Calculated properties

Mg3Cd3Te5Se in Cm
functional: PBE
avg. distance from Cd to its 4 NNs: 2.829 Å
avg. distance from Mg to its 4 NNs: 2.794 Å

CdSn2O3 in Cm
functional: PBE
avg. distance from Cd to its 4 NNs: 2.340 Å

ordered Mg0.375Cd0.625S in Pm
functional: LDA
avg. distance from Cd to its 4 NNs: 2.495 Å

MgCd2O3 in Cm
functional: LDA
avg. distance from Cd to its 4 NNs: 2.164 Å

PbCdHgZn3Se6 in Cm
functional: PBE
avg. distance from Cd to its 4 NNs: 2.697 Å
avg. distance from Hg to its 4 NNs: 2.710 Å

ordered CdSe0.25Te0.75 in Cm
functional: r2SCAN
avg. distance from Cd to its 4 NNs: 2.797 Å

CdSnO2 in Cm
functional: PBEsol
avg. distance from Cd to its 4 NNs: 2.292 Å